PBEsol gives the (100) surface of Li3SbO4 (I4/mmm) (10.4 Å film) an ionization potential of 5.81 eV. HSE06@PBE predicts that a sheet of AsSbSe2Te (R3m) (1 layer) (remark: doubtful) has an ionization potential of 5.65 eV. PBE0@PBE gives the (100) face of monoclinic GaAlO₃ (C2/m, monoclinic) (film thickness 11.5 Å) an ionization potential of 8.48 eV. HSE06@PBE predicts that a two-dimensional structure of Ga₂TeSe (P6₃mc, hexagonal) (2L) (remark: doubtful) has an ionization potential of 5.17 eV.